HSE06 gives Ca(VO)2(PO4)2 (No. 43) (temperature: 600) a 4ph share of the total scattering rate of heat-carrying phonons at 600 K (HSE06 phonon BTE) of 28.3 % and a phonon MFP at 50% of cumulative κ_L at 600 K from the HSE06 Boltzmann transport equation of 8.3 nm.